Computed values

ordered Sn0.75Si0.25 in P-6m2 by DFT-PBEsol → volumetric mass density 5.218 g cm⁻³, average nearest-neighbor distance 2.640 Å, a-axis lattice constant 4.399 Å, lattice constant c 14.60 Å, mean distance d_avg of the 4 nearest atoms from the Sn site 2.749 Å
scheelite-type HfGeO4 by DFT-PBE → G_H 89.71 GPa, Hill Young's modulus E_H 235.7 GPa, elastic constant C11 397.1 GPa, elastic constant C12 162.9 GPa, elastic constant C13 127.0 GPa
Sr2SnS4 in Ama2, +2.4% biaxial strain in the (010) plane by mBJ → calculated E_g (direct) 3.342 eV
Li2MgNb2O7 in I4/mmm by SevenNet-l3i5 (machine-learned potential) → formation energy from the elements -2.32 eV per atom
NbHfSi2 in Pmmn by DFT-PBE (remark: doubtful: it includes the strain energy of another functional's geometry) → formation energy from the elements -0.41 eV per atom
ordered Sn0.5Ge0.5S2 in P-42_1m by MACE-MPA-0+D3(BJ) (machine-learned potential) → atomic volume 21.3 Å^3/atom
Fe2Co2PtNi in P4mm, +2.4% biaxial strain in the (001) plane by SevenNet-0 (machine-learned potential) → energy relative to the unstrained structure 2.171 meV/atom, average in-plane stress (σ_xx + σ_yy)/2 (tensile > 0) 1.040 GPa
Ta3CN2 in Amm2, +1% biaxial strain in the (010) plane by DFT-PBE (remark: doubtful: the average over energy may be far from the value at the Fermi level itself, and can even change the other way) → mean density of states in a window of roughly ±0.2 eV centred on E_F 0.220 states/eV per atom
ordered W0.75Mo0.25 in P2/m by DFT-PBEsol → mean density of states in a window of roughly ±0.2 eV centred on E_F 0.499 states/eV per atom, average Fermi velocity 7.209 10⁵ m/s
ordered Ta0.5Nb0.5N in P-6m2, -1.2% biaxial strain in the (0001) plane by DFT (LDA) → mean density of states in a window of roughly ±0.2 eV centred on E_F 0.075 states/eV per atom
HfZrO4 in Pc, at 1.5 GPa by HSEsol → calculated E_g (direct) 5.365 eV
Co3NiSiPb in P3m1, -0.5% uniaxial strain along [0001] by DFT-PBEsol → magnetization M 0.38 μ_B/atom